DFT results

r²SCAN gives beta-Ag8SnSe6 a band-gap shift per unit pressure of 27.7 meV/GPa, a calculated change in band gap per unit volumetric strain of -1.13 eV, a calculated volume deformation potential of the minimum direct band gap of -1.26 eV and a modulus of hydrostatic compression of 40.8 GPa.

r²SCAN predicts that orthorhombic Ho3WB7 in Cmcm has an ε_2 at 3 eV excluding the intraband (Drude) term of 11 and an ε_2 at 5 eV excluding the intraband (Drude) term of 8.8.

r²SCAN predicts that Ba3Bi2ZnO9 in P-3m1 has a Drude plasma frequency of 1.06 eV, a √⟨v_F²⟩ of 2.44 ×10⁵ m/s, a ρ_0λ product of 162 ×10⁻¹⁶ Ω m², a smallest intraband plasma frequency of 1.01 eV, a largest principal value of ω_p of 1.08 eV and a ρλ product along the best axis of 147 ×10⁻¹⁶ Ω m².

r²SCAN predicts that monoclinic Mg3Sc2UN6 in C2/m has an electron effective mass along b of 3.7 m_0, an effective mass m_n* for electrons 2° away from the c axis of 4.8 m_0 and a m_n* at 2° to the bc-plane normal of 6.3 m_0.

r²SCAN predicts that tetragonal ScRhCuZn in I-4m2 has an ε_2 at 0.5 eV excluding the intraband (Drude) term of 23, an ε_2 at 0.75 eV excluding the intraband (Drude) term of 34, an ε_2 at 1 eV excluding the intraband (Drude) term of 37, an ε_2 at 1.25 eV excluding the intraband (Drude) term of 23, an ε_2 at 1.5 eV excluding the intraband (Drude) term of 19 and an ε_2 at 2 eV excluding the intraband (Drude) term of 17.

r²SCAN gives cubic In3O4 in Fd-3m a C11 of 193 GPa, a C12 of 117 GPa and a C44 of 33.8 GPa.

r²SCAN predicts that monoclinic FeSbAs in P2_1/c has a minimum Fe–As interatomic distance of 2.39 angstrom and a minimum Fe–Sb interatomic distance of 2.58 angstrom.

r²SCAN gives orthorhombic YScCu3 in Cmcm a bulk resistivity times mean free path along the axis where the product is largest of 25.9 ×10⁻¹⁶ Ω m².